Relaxed structures from a DFT study of these cases:
- an O vacancy with added 2 H near the interface of HfO2/SiO2 on Si(001)
- an O vacancy near the interface of HfO2/SiO2 on Si(001)

They can include metastable forms and reference structures, such as a clean host or a free molecule. Learned potentials proposed many of the starting structures, and made any amorphous part.

A periodic cell (H6Hf33O129Si122, charge +2), relaxed in HSE06:
290
Lattice="10.8885 0 0 0 10.8885 0 1.0762 -0.3654 37.9438" pbc="T T T"
O 2.856 2.714 0.173
O 8.317 8.106 0.236
Si 4.032 3.838 0.29
Si 9.461 9.255 0.272
Si 1.592 1.719 0.416
Si 2.002 7.04 0.371
Si 4.1 9.381 0.422
Si 7.199 6.962 0.499
Si 7.508 1.789 0.573
Si 9.173 3.563 0.618
Si 0.24 8.132 1.545
Si 2.821 0.042 1.616
Si 8.479 0.006 1.714
Si 5.67 2.767 1.658
Si 3.024 5.45 1.714
Si 5.627 8.183 1.741
Si 8.3 5.372 1.801
Si 0.097 2.748 1.852
Si 4.266 1.364 2.974
Si 9.78 6.78 2.993
Si 1.525 9.518 2.995
Si 7.028 9.559 3.041
Si 1.556 4.145 3.061
Si 4.337 6.789 3.122
Si 9.779 1.28 3.189
Si 6.92 4.09 3.159
Si 5.622 0.01 4.374
Si 2.92 2.724 4.365
Si 8.344 2.691 4.43
Si 0.207 5.472 4.43
Si 8.395 8.15 4.358
Si 2.907 8.174 4.376
Si 5.638 5.454 4.529
Si 0.251 10.821 4.486
Si 6.974 1.346 5.766
Si 1.599 1.358 5.778
Si 4.241 4.066 5.787
Si 9.728 4.074 5.763
Si 1.56 6.829 5.767
Si 7.051 6.822 5.799
Si 4.278 9.527 5.751
Si 9.725 9.482 5.78
Si 2.943 0 7.145
Si 8.354 -0.02 7.094
Si 0.205 2.711 7.12
Si 5.626 2.712 7.115
Si 8.388 5.429 7.15
Si 2.898 5.455 7.116
Si 11.082 8.142 7.142
Si 5.649 8.176 7.128
Si 9.707 1.339 8.458
Si 4.307 1.366 8.503
Si 1.556 4.098 8.476
Si 6.988 4.059 8.474
Si 4.276 6.79 8.475
Si 9.741 6.789 8.519
Si 1.554 9.511 8.476
Si 7.021 9.534 8.487
Si 5.69 0.018 9.847
Si 11.047 -0.041 9.81
Si 8.329 2.679 9.828
Si 2.946 2.764 9.819
Si 5.631 5.419 9.83
Si 2.922 8.156 9.835
Si 11.101 5.431 9.869
Si 8.36 8.158 9.851
Si 1.552 1.36 11.052
Si 9.683 4.055 11.148
Si 4.319 9.535 11.144
Si 1.574 6.804 11.229
Si 6.971 6.79 11.179
Si 9.694 9.512 11.243
Si 7.014 1.343 11.286
Si 4.31 4.085 11.253
Si 2.958 0.07 12.383
Si 11.049 2.638 12.398
Si 8.327 5.429 12.516
Si 2.967 5.483 12.601
Si 5.639 8.165 12.552
Si 11.084 8.163 12.581
Si 8.328 -0.069 12.676
Si 5.657 2.717 12.656
Si 1.512 4.018 13.687
Si 1.667 9.586 13.731
Si 4.265 1.293 13.921
Si 9.788 1.297 13.89
Si 9.704 6.754 13.908
Si 7.058 4.081 14.011
Si 4.275 6.911 14.029
Si 6.932 9.448 14.084
Si 2.607 2.5 15.045
Si 0.559 0.182 15.131
Si 10.922 5.14 15.066
Si 6.128 5.942 15.137
Si 8.753 2.912 15.189
Si 7.952 7.604 15.239
Si 3.263 8.768 15.225
Si 5.078 10.383 15.232
O 1.559 1.381 15.613
O 9.849 4.038 15.682
H 0.807 5.803 16.138
O 3.05 3.348 16.369
O 8.199 2.121 16.51
O 11.151 10.241 16.519
H 5.414 -0.103 16.628
H 4.459 6.152 16.746
O 2.458 8.648 16.69
O 5.304 5.682 16.786
O 8.581 7.938 17.05
H 8.066 8.666 17.429
Si 1.241 9.389 17.508
O 6.532 3.626 17.705
Si 2.597 3.387 17.922
Si 7.87 2.703 17.984
O 10.003 5.876 17.956
O 1.088 4.003 18.07
O 11.117 8.258 18.109
Si 5.404 4.646 18.181
Si 9.773 7.419 18.281
O 9.233 3.447 18.47
O 3.869 4.284 18.5
O 2.708 1.93 18.57
Si 10.506 4.463 18.659
O 1.896 10.298 18.662
O 7.336 1.581 18.984
O 6.034 5.541 19.328
Si 2.064 0.789 19.529
O 8.981 7.742 19.644
O 0.578 1.333 19.892
O 6.691 10.078 19.959
O 10.701 4.771 20.203
O 9.128 0.355 20.341
Si 7.514 0.576 20.253
O 2.94 0.595 20.852
Si 6.425 5.209 20.89
Si 10.38 1.082 21.046
O 7.848 4.525 21.111
Si 9.199 8.027 21.263
O 5.276 4.199 21.44
Hf 5.986 8.851 21.361
O 6.43 6.704 21.508
O 10.397 8.972 21.53
O 7.08 1.194 21.658
O 3.235 5.779 21.654
O 4.14 8.221 21.661
O 10.038 2.461 21.886
Hf 9.737 4.498 21.875
O 9.323 6.612 22.077
O 1.565 7.742 22.123
O 7.88 8.621 22.071
O 2.878 3.163 22.165
Si 3.881 4.407 22.206
O 10.985 0.296 22.322
Si 3.036 7.24 22.317
O 5.355 10.312 22.604
Hf 3.17 1.06 22.784
Hf 0.711 9.261 23.114
O 11.301 4.841 23.153
O 2.604 9.98 23.268
Hf 7.6 6.706 23.373
Hf 6.59 0.878 23.569
O 4.906 1.976 23.598
O 1.592 1.83 23.696
O 3.836 4.653 23.848
O 6.485 5.071 23.801
O 8.873 4.908 23.948
Hf 10.444 1.561 23.969
O 8.412 2.02 23.998
O 3.391 7.295 23.987
O 5.886 7.69 24.004
Hf 1.854 3.846 24.192
Hf 4.432 9.271 24.206
O 11.487 7.857 24.644
O 10.658 10.632 24.733
Hf 10.444 6.066 24.757
O 8.765 7.493 24.803
O 6.239 10.192 24.913
Hf 7.501 3.65 25.015
Hf 5.05 5.968 24.974
O 3.726 0.344 25.071
O 11.022 3.089 25.255
O 6.591 1.714 25.544
O 1.397 5.513 25.458
Hf 4.553 2.223 25.739
O 2.726 3.027 25.888
O 5.588 4.049 25.895
Hf 2.164 7.345 26.025
O 3.72 8.8 26.067
O 6.716 6.301 26.296
O 3.768 6.066 26.49
O 8.62 9.802 26.535
O 9.812 6.029 26.621
Hf 6.835 -0.222 26.794
Hf 8.316 7.618 26.811
Hf 10.537 10.46 26.803
O 1.469 0.802 26.857
O 7.993 3.787 26.901
O 1.287 9.145 26.88
O 9.938 1.49 27.04
Hf 3.018 10.499 26.956
Hf 0.941 2.737 27.182
O 4.706 0.911 27.352
O 6.528 8.835 27.571
Hf 6.521 4.951 27.888
O 9.976 7.959 28.044
O 1.956 6.927 28.065
O 7.274 1.168 28.196
O 10.393 3.943 28.205
O 2.258 3.804 28.317
Hf 8.881 2.528 28.391
O 4.927 3.689 28.424
Hf 3.386 5.49 28.493
O 8.027 6.208 28.537
Hf 9.96 5.88 28.773
O 5.227 6.413 28.833
O 2.769 9.751 28.896
O 10.633 10.356 28.869
Hf 0.835 8.535 28.993
Hf 5.609 1.916 29.213
O 0.928 1.894 29.349
O 7.306 3.503 29.407
Hf 5.78 8.348 29.406
O 5.42 10.5 29.639
O 3.744 1.535 29.896
O 11.084 6.95 30.116
Hf 2.361 2.991 30.211
O 9.277 1.902 30.27
O 2.918 5.12 30.37
O 7.385 8.219 30.39
Hf 3.637 10.395 30.54
Hf 10.899 0.508 30.593
O 9.549 4.679 30.76
O 4.427 8.506 30.903
O 0.886 9.379 30.892
O 5.86 2.524 31.244
Hf 7.934 3.268 31.411
O 1.948 0.872 31.599
O 1.07 3.715 31.659
Si 10.591 4.52 31.977
Si 7.722 8.422 31.956
O 3.514 3.405 32.066
O 7.078 4.943 32.099
O 9.181 7.86 32.209
Hf 11.167 7.884 32.16
O 9.884 0.122 32.278
O 2.411 7.234 32.262
O 7.475 9.97 32.321
Si 4.833 2.614 32.514
Hf 2.53 5.21 32.465
O 7.818 1.726 32.631
O 11.252 5.833 32.624
O 3.211 9.858 32.696
O 6.515 7.609 32.775
Si 8.415 0.267 32.928
O 4.253 1.129 32.86
Si 2.741 0.492 32.992
O 4.738 5.972 32.955
Hf 4.065 7.974 32.977
O 9.783 3.609 33.084
Si 6.386 5.959 33.11
O 5.429 3.312 33.858
O 11.189 8.724 33.951
O 1.922 0.795 34.31
O 2.445 5.223 34.421
O 8.269 0.081 34.549
O 7.189 5.852 34.523
Si 9.992 3.445 34.745
O 3.423 7.635 34.828
O 11.514 2.89 35.097
O 3.489 2.526 35.347
O 8.802 2.511 35.266
O 9.633 4.912 35.303
O 9.264 7.462 35.268
Si 5.112 2.788 35.384
Si 2.45 6.47 35.445
Si 10.756 8.139 35.38
O 6.207 1.573 35.524
Si 1.956 1.955 35.452
Si 8.486 6.061 35.488
Si 7.819 1.25 35.563
O 11.836 6.996 35.745
O 5.432 3.784 36.638
O 10.799 9.213 36.629
O 1.867 1.255 36.912
O 2.873 5.894 36.908
O 7.862 5.993 36.986
O 8.152 0.792 37.068
H 10.73 3.622 37.234
H 5.825 9.589 37.158
O 4.087 7.888 37.909

A periodic cell (H6Hf33O129Si122, charge +1, net moment 1 μB), relaxed in HSE06:
290
Lattice="10.8885 0 0 0 10.8885 0 1.0762 -0.3654 37.9438" pbc="T T T"
O 2.81 2.694 0.165
O 8.267 8.088 0.222
Si 3.988 3.815 0.296
Si 9.416 9.233 0.272
Si 1.549 1.696 0.413
Si 1.951 7.013 0.373
Si 4.044 9.356 0.407
Si 7.152 6.942 0.492
Si 7.461 1.764 0.572
Si 9.121 3.536 0.609
Si 0.186 8.102 1.538
Si 2.769 0.014 1.604
Si 5.619 2.736 1.652
Si 2.971 5.423 1.712
Si 5.569 8.156 1.722
Si 8.426 10.868 1.708
Si 10.932 2.719 1.84
Si 8.246 5.345 1.788
Si 4.208 1.335 2.96
Si 1.496 4.118 3.048
Si 9.721 6.75 2.978
Si 1.468 9.491 2.981
Si 6.966 9.532 3.021
Si 6.865 4.064 3.145
Si 4.282 6.767 3.11
Si 9.723 1.254 3.179
Si 2.856 2.692 4.345
Si 8.326 8.116 4.33
Si 5.558 -0.022 4.354
Si 8.283 2.661 4.415
Si 0.143 5.441 4.412
Si 2.844 8.145 4.36
Si 5.576 5.424 4.51
Si 0.188 10.787 4.471
Si 6.906 1.313 5.743
Si 9.663 4.045 5.744
Si 1.492 6.799 5.745
Si 9.649 9.444 5.748
Si 4.213 9.498 5.731
Si 1.535 1.328 5.756
Si 4.174 4.035 5.76
Si 6.985 6.793 5.775
Si 8.278 -0.064 7.063
Si 2.874 -0.031 7.12
Si 5.553 2.679 7.085
Si 11.026 2.678 7.095
Si 2.827 5.417 7.086
Si 8.316 5.399 7.123
Si 5.58 8.142 7.101
Si 10.997 8.103 7.109
Si 9.631 1.298 8.413
Si 6.913 4.027 8.437
Si 4.2 6.756 8.436
Si 1.463 9.479 8.426
Si 4.234 1.336 8.477
Si 1.488 4.063 8.45
Si 9.665 6.751 8.497
Si 6.945 9.496 8.463
Si 10.97 -0.071 9.769
Si 5.605 -0.02 9.816
Si 8.252 2.633 9.773
Si 2.87 2.727 9.798
Si 5.553 5.384 9.788
Si 11.02 5.381 9.84
Si 2.815 8.116 9.769
Si 8.282 8.119 9.828
Si 1.466 1.324 11.028
Si 9.609 3.98 11.104
Si 6.887 6.744 11.142
Si 4.189 9.499 11.068
Si 6.94 1.315 11.239
Si 4.233 4.058 11.22
Si 1.487 6.769 11.184
Si 9.625 9.488 11.201
Si 2.859 0.025 12.352
Si 10.968 2.584 12.395
Si 8.259 5.358 12.448
Si 5.501 8.132 12.445
Si 11.003 8.129 12.539
Si 8.259 -0.086 12.623
Si 5.582 2.682 12.612
Si 2.869 5.447 12.559
Si 1.42 3.992 13.673
Si 1.585 9.54 13.727
Si 9.584 6.729 13.811
Si 9.723 1.234 13.913
Si 4.169 1.273 13.867
Si 6.802 9.421 13.907
Si 6.998 4.025 13.961
Si 4.176 6.877 13.961
Si 2.534 2.48 15.03
Si 10.823 5.168 15.006
Si 6.078 5.939 14.975
Si 7.749 7.579 14.976
Si 5.032 10.372 15.138
Si 0.519 0.123 15.175
Si 8.699 2.892 15.175
Si 3.241 8.752 15.173
O 1.503 1.351 15.625
O 9.767 4.054 15.632
H 0.714 5.829 16.075
O 3.036 3.322 16.337
H 5.402 -0.136 16.531
O 8.214 2.135 16.544
O 11.191 10.168 16.594
O 5.371 5.753 16.733
H 4.554 6.272 16.732
O 2.537 8.653 16.691
H 9.455 9.101 16.94
O 9.084 8.259 17.231
Si 1.387 9.405 17.583
O 6.581 3.688 17.706
Si 2.648 3.464 17.899
Si 7.927 2.78 17.999
O 1.142 4.065 18.071
Si 5.462 4.739 18.126
O 10.162 5.995 18.055
O 9.286 3.554 18.446
O 3.915 4.395 18.413
Si 9.982 7.561 18.403
O 0.534 8.311 18.418
O 2.812 2.059 18.64
O 2.1 10.426 18.605
Si 10.575 4.549 18.678
O 7.427 1.687 19.054
O 6.063 5.592 19.327
Si 2.179 0.873 19.535
O 9.158 7.713 19.796
O 0.666 1.353 19.895
O 6.76 10.159 20.013
Si 7.599 0.647 20.29
O 10.769 4.741 20.25
O 9.211 0.395 20.386
O 3.034 0.649 20.87
Si 6.454 5.242 20.88
Si 10.481 1.113 21.062
O 7.889 4.583 21.135
Hf 6.06 8.879 21.346
O 5.31 4.23 21.443
Si 9.265 8.032 21.374
O 6.448 6.721 21.538
O 7.168 1.256 21.705
O 3.281 5.823 21.682
O 10.38 9.051 21.718
O 4.214 8.273 21.816
O 10.1 2.476 21.923
Hf 9.777 4.515 21.891
O 1.613 7.796 22.149
O 7.898 8.603 22.129
O 2.908 3.201 22.18
Si 3.919 4.438 22.218
O 9.405 6.628 22.213
O 11.138 0.357 22.333
Si 3.072 7.269 22.369
O 5.461 10.32 22.62
Hf 3.209 1.101 22.801
O 11.334 4.853 23.187
Hf 0.778 9.31 23.181
O 2.679 10.023 23.296
Hf 7.614 6.694 23.406
Hf 6.64 0.895 23.589
O 4.949 1.989 23.616
O 1.656 1.873 23.753
O 6.509 5.057 23.842
O 3.876 4.669 23.866
Hf 10.498 1.597 23.974
O 8.465 2.031 24.045
O 8.9 4.902 23.999
O 3.403 7.294 24.042
O 5.918 7.667 24.084
Hf 1.898 3.881 24.225
Hf 4.492 9.266 24.192
O 10.699 -0.225 24.748
O 11.52 7.882 24.682
Hf 10.465 6.092 24.764
O 8.774 7.496 24.841
O 6.278 10.198 24.935
Hf 5.08 5.965 25.018
O 3.772 0.368 25.11
Hf 7.542 3.654 25.052
O 11.057 3.104 25.285
O 1.418 5.535 25.486
O 6.625 1.719 25.573
Hf 4.584 2.229 25.761
O 2.766 3.055 25.926
O 5.623 4.052 25.946
Hf 2.198 7.362 26.046
O 3.752 8.818 26.071
O 6.742 6.299 26.344
O 3.791 6.069 26.526
O 9.838 6.037 26.639
O 8.656 9.807 26.559
Hf 6.873 -0.214 26.807
Hf 8.339 7.619 26.837
Hf 10.571 10.474 26.816
O 1.502 0.812 26.876
O 8.022 3.79 26.944
O 1.318 9.158 26.903
Hf 3.057 10.51 26.964
O 9.967 1.498 27.067
Hf 0.968 2.745 27.196
O 4.736 0.928 27.387
O 6.551 8.848 27.593
Hf 6.544 4.949 27.923
O 1.986 6.94 28.093
O 10.003 7.961 28.069
O 7.302 1.168 28.224
O 10.421 3.945 28.229
O 2.273 3.813 28.344
Hf 8.909 2.53 28.416
O 4.941 3.701 28.468
Hf 3.408 5.494 28.516
O 8.055 6.203 28.569
Hf 9.987 5.881 28.784
O 5.246 6.42 28.863
O 2.798 9.755 28.913
O 10.656 10.361 28.883
Hf 0.86 8.537 29.009
Hf 5.627 1.914 29.23
O 0.942 1.893 29.369
O 7.322 3.492 29.435
Hf 5.787 8.357 29.418
O 5.439 10.508 29.672
O 3.757 1.537 29.916
O 11.107 6.949 30.136
Hf 2.374 2.991 30.224
O 9.297 1.902 30.299
O 2.927 5.124 30.393
O 7.393 8.212 30.397
Hf 10.913 0.507 30.608
Hf 3.652 10.4 30.558
O 9.555 4.678 30.772
O 4.437 8.508 30.923
O 0.898 9.379 30.909
O 5.867 2.52 31.266
Hf 7.945 3.262 31.429
O 1.957 0.868 31.611
O 1.073 3.711 31.672
Si 10.594 4.516 31.987
Si 7.724 8.412 31.963
O 3.514 3.399 32.081
O 7.074 4.939 32.097
O 9.181 7.847 32.217
Hf 11.168 7.879 32.165
O 9.889 0.109 32.29
O 2.408 7.233 32.276
O 7.477 9.959 32.324
Si 4.834 2.61 32.527
Hf 2.529 5.207 32.471
O 7.821 1.714 32.643
O 11.252 5.828 32.64
O 3.216 9.853 32.717
O 6.515 7.601 32.78
Si 8.418 0.254 32.933
O 4.255 1.125 32.878
Si 2.743 0.486 33.005
O 4.731 5.967 32.956
Hf 4.062 7.969 32.988
O 9.775 3.602 33.087
Si 6.378 5.951 33.107
O 5.421 3.314 33.871
O 11.176 8.722 33.957
O 1.906 0.784 34.312
O 2.439 5.208 34.427
O 7.176 5.836 34.52
O 8.259 0.064 34.552
Si 9.975 3.432 34.748
O 3.416 7.618 34.839
O 11.497 2.881 35.095
O 3.471 2.512 35.346
O 8.784 2.497 35.266
O 9.617 4.899 35.306
O 9.248 7.447 35.263
Si 5.094 2.777 35.389
Si 2.436 6.454 35.448
Si 10.738 8.128 35.379
O 6.187 1.56 35.518
Si 1.937 1.944 35.452
Si 8.469 6.048 35.486
Si 7.799 1.235 35.559
O 11.821 6.986 35.739
O 5.405 3.766 36.647
O 10.768 9.197 36.631
O 1.833 1.237 36.904
O 2.837 5.862 36.909
O 7.829 5.974 36.975
O 8.121 0.77 37.061
H 5.763 9.561 37.138
H 10.676 3.587 37.222
O 4.027 7.865 37.899

A periodic cell (H6Hf33O129Si122), relaxed in HSE06:
290
Lattice="10.8885 0 0 0 10.8885 0 1.0762 -0.3654 37.9438" pbc="T T T"
O 2.85 2.721 0.16
O 8.312 8.112 0.213
Si 4.028 3.844 0.291
Si 9.458 9.261 0.264
Si 1.59 1.724 0.422
Si 1.999 7.049 0.371
Si 4.094 9.388 0.423
Si 7.195 6.971 0.497
Si 7.502 1.794 0.576
Si 9.167 3.57 0.619
Si 0.235 8.141 1.54
Si 2.818 0.048 1.62
Si 8.476 0.012 1.711
Si 5.665 2.774 1.658
Si 3.019 5.458 1.712
Si 5.623 8.191 1.74
Si 8.296 5.382 1.799
Si 0.093 2.756 1.852
Si 4.261 1.374 2.976
Si 9.775 6.791 2.991
Si 1.517 9.526 2.996
Si 7.024 9.569 3.04
Si 1.55 4.156 3.061
Si 4.331 6.798 3.121
Si 9.773 1.288 3.188
Si 6.913 4.101 3.157
Si 5.618 0.021 4.375
Si 2.915 2.737 4.365
Si 8.337 2.701 4.429
Si 0.202 5.485 4.429
Si 2.9 8.184 4.376
Si 8.393 8.163 4.357
Si 5.629 5.463 4.528
Si 0.243 10.83 4.487
Si 1.593 1.371 5.773
Si 6.966 1.359 5.77
Si 4.234 4.077 5.792
Si 9.72 4.088 5.761
Si 1.552 6.842 5.77
Si 7.046 6.834 5.789
Si 4.271 9.539 5.75
Si 9.716 9.495 5.786
Si 2.936 0.016 7.141
Si 8.344 -0.005 7.102
Si 5.619 2.723 7.123
Si 11.087 2.724 7.114
Si 8.377 5.446 7.145
Si 2.89 5.467 7.12
Si 5.65 8.188 7.118
Si 11.076 8.155 7.147
Si 4.295 1.375 8.509
Si 9.701 1.361 8.458
Si 1.541 4.109 8.476
Si 6.982 4.078 8.475
Si 4.28 6.806 8.465
Si 9.723 6.805 8.519
Si 1.549 9.531 8.475
Si 7.007 9.545 8.49
Si 11.035 -0.024 9.81
Si 8.332 2.709 9.831
Si 2.933 2.778 9.82
Si 5.626 5.437 9.832
Si 2.938 8.184 9.818
Si 5.672 0.022 9.856
Si 11.075 5.44 9.862
Si 8.348 8.176 9.859
Si 1.537 1.376 11.058
Si 4.298 4.1 11.25
Si 9.661 4.088 11.181
Si 1.574 6.826 11.168
Si 6.959 6.809 11.189
Si 4.32 9.534 11.178
Si 9.686 9.536 11.248
Si 7.015 1.357 11.262
Si 2.931 0.076 12.392
Si 11.032 2.652 12.414
Si 11.105 8.164 12.533
Si 5.662 2.724 12.631
Si 2.934 5.517 12.562
Si 8.301 5.465 12.553
Si 5.634 8.156 12.594
Si 8.298 -0.048 12.679
Si 1.503 4.055 13.673
Si 1.627 9.604 13.745
Si 4.263 1.307 13.898
Si 9.762 1.321 13.91
Si 9.709 6.818 13.876
Si 6.987 4.12 14.008
Si 4.207 6.907 14.018
Si 6.939 9.44 14.105
Si 2.625 2.546 15.021
Si 10.907 5.194 15.034
Si 0.545 0.211 15.169
Si 8.708 2.97 15.163
Si 3.249 8.771 15.204
H 9.66 9.525 15.178
Si 5.067 10.388 15.208
Si 5.83 5.782 15.259
Si 8.724 8.382 15.34
O 1.556 1.436 15.539
H 6.921 6.779 15.476
O 9.813 4.098 15.632
H 0.8 5.817 16.123
O 3.063 3.345 16.369
O 8.182 2.192 16.501
H 5.362 -0.076 16.606
O 11.279 10.376 16.637
O 5.207 5.499 16.747
O 2.484 8.668 16.684
O 8.801 7.98 16.956
Si 1.304 9.395 17.553
Si 2.612 3.384 17.922
O 6.504 3.571 17.871
Si 7.88 2.729 17.995
O 10.074 5.919 18.004
O 1.096 3.988 18.068
Si 5.349 4.671 18.114
Si 9.77 7.499 18.179
O 11.183 8.288 18.165
O 2.688 1.896 18.532
O 9.248 3.481 18.474
O 3.857 4.211 18.586
Si 10.53 4.495 18.642
O 2.003 10.238 18.746
O 7.465 1.529 18.97
O 5.961 5.568 19.312
Si 2.098 0.774 19.521
O 9.02 7.747 19.624
O 0.597 1.286 19.893
O 6.689 10.093 19.976
Si 7.553 0.566 20.25
O 10.735 4.722 20.216
O 9.15 0.284 20.426
Si 6.393 5.195 20.825
O 2.971 0.635 20.865
Si 10.413 1.048 21.05
O 7.834 4.542 21.104
Si 9.211 7.995 21.218
Hf 6.015 8.815 21.299
O 5.287 4.172 21.456
O 6.386 6.672 21.515
O 7.1 1.218 21.646
O 10.373 8.954 21.601
O 3.266 5.782 21.676
Hf 9.729 4.477 21.83
O 10.05 2.426 21.9
O 4.171 8.251 21.886
O 7.868 8.569 22.038
O 9.33 6.586 22.07
O 1.575 7.727 22.148
O 2.856 3.176 22.189
Si 3.896 4.393 22.211
O 11.054 0.291 22.332
Si 3.034 7.212 22.375
O 5.435 10.275 22.58
Hf 3.149 1.062 22.784
Hf 0.711 9.252 23.124
O 11.287 4.825 23.156
Hf 7.59 6.652 23.331
O 2.607 9.982 23.278
Hf 6.593 0.867 23.532
O 4.905 1.957 23.579
O 1.592 1.838 23.725
O 6.481 5.029 23.836
Hf 10.447 1.56 23.95
O 3.849 4.626 23.863
O 8.417 2.006 24.009
O 8.865 4.885 23.953
O 3.361 7.235 24.048
O 5.893 7.628 24.054
Hf 4.457 9.214 24.128
Hf 1.851 3.849 24.184
Hf 10.434 6.052 24.735
O 11.474 7.847 24.657
O 10.647 10.629 24.734
O 8.738 7.458 24.789
O 6.229 10.175 24.9
Hf 7.51 3.628 25.023
Hf 5.054 5.94 25
O 3.721 0.352 25.069
O 11.012 3.081 25.263
O 6.585 1.696 25.534
O 1.384 5.503 25.463
Hf 4.548 2.208 25.713
O 2.723 3.023 25.898
O 5.594 4.027 25.94
Hf 2.166 7.336 26.013
O 3.717 8.795 26.027
O 6.706 6.286 26.338
O 3.763 6.047 26.514
O 8.618 9.783 26.526
O 9.795 6.013 26.611
Hf 6.836 -0.228 26.761
Hf 8.31 7.597 26.789
Hf 10.537 10.445 26.79
O 1.465 0.789 26.859
O 7.993 3.771 26.919
O 1.289 9.137 26.874
Hf 3.028 10.488 26.914
O 9.937 1.472 27.049
Hf 0.943 2.726 27.165
O 4.699 0.915 27.352
O 6.513 8.841 27.568
Hf 6.518 4.933 27.906
O 9.982 7.948 28.026
O 1.95 6.918 28.069
O 7.267 1.155 28.189
O 10.393 3.928 28.208
O 2.247 3.8 28.323
Hf 8.879 2.512 28.387
O 4.915 3.696 28.475
Hf 3.385 5.483 28.497
O 8.033 6.188 28.553
Hf 9.965 5.872 28.751
O 5.223 6.413 28.852
O 2.781 9.732 28.875
O 10.63 10.342 28.87
Hf 0.84 8.525 28.978
Hf 5.6 1.895 29.209
O 0.927 1.882 29.362
O 7.303 3.479 29.416
Hf 5.772 8.352 29.396
O 5.408 10.503 29.656
O 3.733 1.524 29.903
O 11.073 6.949 30.114
Hf 2.359 2.986 30.207
O 9.274 1.883 30.273
O 2.898 5.12 30.379
O 7.38 8.229 30.381
Hf 3.611 10.383 30.529
Hf 10.897 0.497 30.585
O 9.548 4.657 30.766
O 4.419 8.5 30.902
O 0.911 9.37 30.885
O 5.86 2.502 31.251
Hf 7.934 3.252 31.405
O 1.946 0.859 31.608
O 1.07 3.698 31.67
Si 7.72 8.418 31.946
Si 10.591 4.506 31.979
O 3.518 3.401 32.063
O 7.077 4.93 32.096
Hf 11.168 7.875 32.142
O 9.18 7.855 32.196
O 9.886 0.104 32.279
O 2.407 7.226 32.262
O 7.474 9.961 32.329
Si 4.832 2.606 32.517
Hf 2.525 5.2 32.462
O 7.826 1.717 32.637
O 11.25 5.824 32.619
O 3.214 9.851 32.704
O 6.518 7.599 32.763
Si 8.42 0.257 32.931
O 4.249 1.129 32.882
Si 2.741 0.483 32.998
O 4.739 5.965 32.952
Hf 4.064 7.967 32.965
O 9.787 3.601 33.093
Si 6.386 5.95 33.102
O 5.429 3.311 33.858
O 11.185 8.718 33.937
O 1.919 0.788 34.315
O 2.446 5.221 34.421
O 7.19 5.847 34.516
O 8.272 0.076 34.553
Si 9.992 3.441 34.751
O 3.424 7.633 34.821
O 11.514 2.886 35.1
O 3.487 2.523 35.344
O 8.8 2.508 35.268
O 9.63 4.91 35.306
O 9.263 7.459 35.255
Si 5.111 2.787 35.384
Si 2.451 6.47 35.441
Si 10.755 8.138 35.369
O 6.205 1.57 35.519
Si 1.956 1.949 35.456
Si 8.483 6.061 35.486
Si 7.817 1.247 35.565
O 11.834 6.995 35.732
O 5.431 3.784 36.633
O 10.797 9.214 36.615
O 1.866 1.251 36.914
O 2.87 5.901 36.905
O 7.855 6.001 36.981
O 8.148 0.793 37.069
H 10.718 3.622 37.23
H 5.817 9.597 37.157
O 4.085 7.895 37.897
